Within r2SCAN, Chevrel-phase YMo6S8 is found to have an average on-site force constant of Y of 52 N/m, an average on-site force constant of Mo of 336 N/m and an average on-site force constant of S of 158 N/m.
SrY2Si3O10 (space group P-1, #2) was studied in r2SCAN, where its average on-site force constant of Sr equals 118 N/m, its average on-site force constant of Y equals 232 N/m, its average on-site force constant of Si equals 741 N/m and its average on-site force constant of O equals 301 N/m.